Simulation summary

Q: What does DFT-r2SCAN give for Sc5SbAs4 (I4/m)?
A: The absolute value of the nuclear quadrupole coupling constant of arsenic is 12.7 MHz and the highest nuclear quadrupole resonance frequency of arsenic is 6.45 MHz.

Task: estimate the r2SCAN+rVV10 result for BiLaSr (I4/mmm).
Answer: absolute value of the nuclear quadrupole coupling constant of lanthanum 55.0 MHz, highest nuclear quadrupole resonance frequency of lanthanum 10.9 MHz, principal EFG component V_zz at the Bi site 1.20 ×10²¹ V/m², Bi-site field-gradient asymmetry parameter 0.00, absolute value of the nuclear quadrupole coupling constant of bismuth 12.3 MHz and highest nuclear quadrupole resonance frequency of bismuth 2.04 MHz